Q: What does DLPNO-CCSD(T)/CBS//B3LYP-D4 plus ωB97M-V/SMD solvation give for the aqueous cleavage of the Si-N bond of SiF2-NH in the ring SiF2NH(SiH2NH) (a cluster model of silicon nitride) by HF2⁻ (3 further explicit waters, etchant at 1 mol/L, associative path) (remark: this method missed its lab check; rough, as its top isn't a saddle; ωB97M-V's Si-N barriers are far below those from measured etch rates)?
A: The Gibbs energy barrier at 25 °C (largest rise from the reactants or any minimum reached first) is 29.6 kJ/mol and the log10 of the Eyring rate per bond in s⁻¹ (25 °C, 1 mol/L of etchant) is 7.6.